Calculations on Pd on C's site in C in Fd-3m (charge -2, spin 1, about C3v symmetry, nucleus: C with 4 C at 1.49 to 1.57 Å, 2.56 Å from the atom with the most spin, mean of 6 alike) with HSE06 yield a smallest-magnitude principal component of the carbon-13 HFC tensor of -5.33 MHz, a ¹³C hyperfine tensor eigenvalue with the second-largest absolute value of -6.12 MHz, an A(¹³C) principal value (largest in magnitude) of -7.00 MHz and a core-polarization correction to the ¹³C Fermi-contact hyperfine coupling of 1.03 MHz.
Calculations on a pair made of C-site Cl and N at an interstitial site in 4H-SiC (4H polytype, charge -1, spin 1/2, on the hexagonal site of C, about Cs symmetry, nucleus: C with 4 Si at 1.86 to 1.90 Å, 2.91 Å from the atom with the most spin, mean of 2 alike) with HSE06 yield a smallest-magnitude principal component of the carbon-13 HFC tensor of 18.2 MHz, a ¹³C hyperfine tensor eigenvalue with the second-largest absolute value of 18.5 MHz, an A(¹³C) principal value (largest in magnitude) of 23.2 MHz and a core-polarization correction to the ¹³C Fermi-contact hyperfine coupling of -0.47 MHz.